Calculated properties

Hg2AsI in P3m1
functional: PW91
near-Fermi-level density of states (DOS, window half-width ≈ 0.2 eV): 0.308 states/eV per atom
average electron speed at the Fermi level: 6.587 10⁵ m/s

PbCdTi₂ in #47, +0.75% equibiaxial strain in (001)
functional: r2SCAN+rVV10
near-Fermi-level density of states (DOS, window half-width ≈ 0.2 eV): 0.708 states/eV per atom
average electron speed at the Fermi level: 3.494 10⁵ m/s
elastic strain energy: 1.194 meV atom⁻¹
average in-plane normal stress (+ tensile, − compressive): 1.448 GPa

C49 titanium disilicide, -1.5% uniaxial strain parallel to [010]
functional: DFT (PBEsol)
near-Fermi-level density of states (DOS, window half-width ≈ 0.2 eV): 0.261 states/eV per atom
elastic strain energy: 2.026 meV atom⁻¹
uniaxial stress (tension positive): -2.998 GPa

Ni₂PtCo in #166
functional: DFT (PBE)
near-Fermi-level density of states (DOS, window half-width ≈ 0.2 eV): 1.191 states/eV per atom
average electron speed at the Fermi level: 3.140 10⁵ m/s
spin polarisation of the electronic states near the Fermi level: -71.06 %
maximum site-projected spin moment: 1.835 Bohr magnetons